DFT results

| formula | symmetry | case | method | remark | result |
|---|---|---|---|---|---|
| Mg$_3$ZnO$_4$ | R$\bar{3}$m | neutral point defect V$_{\mathrm{Zn}}$, 32-atom simulation cell | DFT (LDA) | - | total spin magnetic moment of the cell 1.942 μB; max. atomic spin moment m$_s$ 0.190 μB |
| YScTa2O8 | P2 | neutral Li interstitial, 24-atom cell | DFT (r2SCAN) | doubtful | total spin magnetic moment of the cell 0.012 μB; max. atomic spin moment m$_s$ 0.018 μB |
| BiSb$_5$Te$_6$ | P3m1 | point defect Ge$_{\mathrm{Sb}}$ (site 5 of 5), 6.67% Ge-doped | r²SCAN+rVV10 | doubtful: the moment doesn't fit the electron count, so bands are partly filled on this k-mesh | total spin magnetic moment of the cell 0.778 μB; max. atomic spin moment m$_s$ 0.062 μB |
| Y$_4$AsO$_4$Cl | P2/m | neutral point defect V$_{\mathrm{Y}}$ (site 2 of 2), 30-atom simulation cell | DFT (PBE) | - | total spin magnetic moment of the cell 1 μB; max. atomic spin moment m$_s$ 0.183 μB |
| MnCr2O4 | F-43m | neutral O vacancy (site 2 of 2), 28-atom cell | DFT (PBEsol) | - | total spin magnetic moment of the cell 24 μB; max. atomic spin moment m$_s$ 3.788 μB |
| Ge$_3$Si$_3$N$_8$ | P$\bar{6}$ | point defect Ga$_{\mathrm{Ge}}$, 1 in every 6 substituted | DFT (PBE) | doubtful | total spin magnetic moment of the cell 0.030 μB; max. atomic spin moment m$_s$ 0.002 μB |
| orthorhombic perovskite BaTiO$_3$ | - | point defect Cl$_{\mathrm{O}}$ (next to 2 Ti), 8.33% Cl-doped | DFT (PBE) | - | total spin magnetic moment of the cell 1 μB; max. atomic spin moment m$_s$ 0.285 μB |
| Na2NiO2 | C2/m | Ga substituting for Ni, 1 in 7 | DFT (PBEsol) | doubtful: it relaxed to a cell whose proportions differ from the given one's by over 8% | total spin magnetic moment of the cell 0.961 μB; max. atomic spin moment m$_s$ 0.318 μB |
| HfTi$_3$O$_8$ | C222 | point defect N$_{\mathrm{O}}$ (site 1 of 3), 1 in every 24 substituted | PBE+U | - | total spin magnetic moment of the cell 1 μB; max. atomic spin moment m$_s$ 0.658 μB |
| ScInAl$_2$O$_6$ | R3 | point defect Ge$_{\mathrm{Al}}$ (site 1 of 2), 1 in every 8 substituted | DFT (r2SCAN) | doubtful | total spin magnetic moment of the cell 0.408 μB; max. atomic spin moment m$_s$ 0.036 μB |
| CdSnMoO$_6$ | P312 | neutral point defect Li$_{\mathrm{i}}$, 27-atom simulation cell | PW91 | doubtful | total spin magnetic moment of the cell 0.333 μB; max. atomic spin moment m$_s$ 0.090 μB |
| cubic Si$_3$N$_4$ | - | point defect Al$_{\mathrm{Si}}$ (6-fold site), 1 in every 12 substituted | DFT (LDA) | doubtful: the moment doesn't fit the electron count, so bands are partly filled on this k-mesh | total spin magnetic moment of the cell 0.505 μB; max. atomic spin moment m$_s$ 0.079 μB |
| HfSn2S5Se | - | P substituting for S (site 3 of 5) in a sheet, 10% P | DFT (r2SCAN) | doubtful | total spin magnetic moment of the cell 0.333 μB; max. atomic spin moment m$_s$ 0.081 μB |
| Na$_3$OCl | Pm$\bar{3}$m | point defect Se$_{\mathrm{Cl}}$, 1 in every 8 substituted | PBE0 | - | total spin magnetic moment of the cell 1 μB; max. atomic spin moment m$_s$ 0.251 μB |
| Li2ZrF6 | P-31m | neutral Cu interstitial, 27-atom cell | DFT (PBEsol) | - | total spin magnetic moment of the cell 1 μB; max. atomic spin moment m$_s$ 0.188 μB |
| rutile TiO$_2$ | P4$_2$/mnm | neutral point defect F$_{\mathrm{i}}$, 24-atom simulation cell | DFT (r2SCAN) | - | total spin magnetic moment of the cell 1 μB; max. atomic spin moment m$_s$ 0.427 μB |
| CdZnC$_4$N$_4$S$_4$ | I$\bar{4}$ | neutral point defect N$_{\mathrm{S}}$, 28-atom simulation cell | DFT (PBE) | - | total spin magnetic moment of the cell 1 μB; max. atomic spin moment m$_s$ 0.592 μB |
| SnSiC$_2$ | P3m1 | neutral point defect V$_{\mathrm{Sn}}$ (site 3 of 3), 36-atom simulation cell | RPBE | doubtful: the moment doesn't fit the electron count, so bands are partly filled on this k-mesh | total spin magnetic moment of the cell 2.172 μB; max. atomic spin moment m$_s$ 0.378 μB |
| InAl$_2$N$_3$ | Cm | neutral point defect V$_{\mathrm{Al}}$ (site 2 of 4), 36-atom simulation cell | DFT (PBEsol) | - | total spin magnetic moment of the cell 3 μB; max. atomic spin moment m$_s$ 0.441 μB |
| LaYO3 | P2/m | neutral La vacancy, 30-atom cell | DFT (PBE) | - | total spin magnetic moment of the cell 1 μB; max. atomic spin moment m$_s$ 0.407 μB |
| Li$_2$TaSbO$_6$ | R3 | neutral point defect V$_{\mathrm{Sb}}$, 40-atom simulation cell | PW91 | - | total spin magnetic moment of the cell 5 μB; max. atomic spin moment m$_s$ 0.925 μB |
| AgCd$_2$AlTe$_4$ | Amm2 | point defect Fe$_{\mathrm{Cd}}$ (site 2 of 2), 25% Fe-doped | r²SCAN+rVV10 | - | total spin magnetic moment of the cell 4 μB; max. atomic spin moment m$_s$ 3.390 μB |
| In4TeSeS2 | P3m1 | Cl substituting for Te, 1 in 4 | PBE+D3(BJ) | doubtful | total spin magnetic moment of the cell 0.218 μB; max. atomic spin moment m$_s$ 0.015 μB |
| Rb$_4$STe | R$\bar{3}$m | neutral point defect V$_{\mathrm{Rb}}$ (4-fold site), 24-atom simulation cell | DFT (PBE) | - | total spin magnetic moment of the cell 0.999 μB; max. atomic spin moment m$_s$ 0.115 μB |
| HfZrSnSe$_6$ | P3m1 | point defect Sb$_{\mathrm{Se}}$ (site 1 of 6), 1 in every 24 substituted | hybrid DFT (HSE06) | doubtful | total spin magnetic moment of the cell 1 μB |
| Mg3S2Te | P3m1 | Sb substituting for Mg (next to 1 S and 3 Te), 1 in 12 | RPBE+D3 | doubtful: the moment doesn't fit the electron count, so bands are partly filled on this k-mesh | total spin magnetic moment of the cell 0.662 μB; max. atomic spin moment m$_s$ 0.170 μB |
| spinel CdCr2Se4 | Fd-3m | Ti substituting for Cr, 25% Ti | MS2 | - | total spin magnetic moment of the cell 10 μB; max. atomic spin moment m$_s$ 2.822 μB |
| In$_5$AlP$_6$ | P$\bar{4}$m2 | neutral point defect V$_{\mathrm{In}}$ (site 3 of 3), 24-atom simulation cell | PBE+rVV10L | doubtful: the moment doesn't fit the electron count, so bands are partly filled on this k-mesh | total spin magnetic moment of the cell 1.342 μB; max. atomic spin moment m$_s$ 0.127 μB |
| SnSiO$_4$ | Pc | point defect N$_{\mathrm{O}}$ (site 3 of 4), 12.5% N-doped | PW91 | - | total spin magnetic moment of the cell 1 μB; max. atomic spin moment m$_s$ 0.311 μB |
| K$_3$As | P6$_3$/mmc | point defect Si$_{\mathrm{As}}$, 1 in every 6 substituted | DFT (PBEsol) | doubtful: the moment doesn't fit the electron count, so bands are partly filled on this k-mesh | total spin magnetic moment of the cell 1.25 μB; max. atomic spin moment m$_s$ 0.226 μB |
| CdHgSTe | P3m1 | vanadium-for-Cd substitution, doped with 25% vanadium, biaxially strained by +0.8% in the ordered crystal's own (0001) plane | AM05 | doubtful: the moment doesn't fit the electron count, so bands are partly filled on this k-mesh | total spin magnetic moment of the cell 2.542 μB; max. atomic spin moment m$_s$ 2.091 μB |
| rhodochrosite (MnCO3) | R-3c | neutral O interstitial, 40-atom cell | DFT (PBE) | - | total spin magnetic moment of the cell 0.000 μB; max. atomic spin moment m$_s$ 4.173 μB |